Compound & Space group & Case & measured & Method & Remark & Result \\
\hline
BaCdS$_2$O$_8$ & R$\bar{3}$ & - & - & DD-r2SCANH & - & theoretical band gap 8.78 eV \\
SrBe$_2$PAs & I4mm & - & - & DFT (PBEsol) & without LO-TO splitting & highest zone-center phonon 549 cm-1 \\
MgZn$_2$Te$_3$ & P3m1 & - & - & HSE06 hybrid DFT & - & theoretical smallest direct gap 2.298 eV \\
MgSnO$_3$ (magnesium metastannate) & C2/m & - & - & rigid-ion Morse (force field) & - & volume 12.0 Å³/atom \\
RbCdP & P6$_3$/mmc & - & - & GAM & - & theoretical smallest direct gap 0.335 eV \\
HfZrTiSe$_6$ & P3m1 & on the lattice of HfZrTiS6 & - & PBEsol+DMFT & - & largest lasting moment of a d shell in the paramagnet 0.037 μB; largest instantaneous moment of a d shell 1.415 μB; mass enhancement of the quasiparticles 1.022 \\
RuAl$_2$ & I4/mmm & -2.25% uniaxial strain along [110], other dimensions held & - & DFT (PBEsol) & without LO-TO splitting & highest zone-center phonon 458 cm-1 \\
CdS (cadmium monosulfide) & P4$_2$/mnm & -3.6% uniaxial strain along [110], other dimensions held & unstrained CdS (phase not stated): band gap = 2.43 eV (298 K, direct, bulk value) & DD-r2SCANH+SOC & - & theoretical band gap 2.87 eV \\
NiPd$_4$Bi & C2/m & - & - & MACE-MPA-0 (machine-learned potential) & - & highest zone-centre vibration of the computed cell 192.4 cm⁻¹ \\
V$_6$RuCo & Pm$\bar{3}$ & - & - & r2SCAN meta-GGA & - & electron-phonon coupling constant λ 0.390; electrons' mean free path at 300 K 4.106 nm \\
CaSiO$_2$S & P4mm & - & - & LAK & doubtful & hole mass (harmonic mean over directions) 1.198 m_e \\
hexagonal Gd2O3 & P-3m1 & +1.12% shear strain between [1-100] and [0001] & - & PBEsol+SOC & - & magnetic moment 2.78 μB/atom \\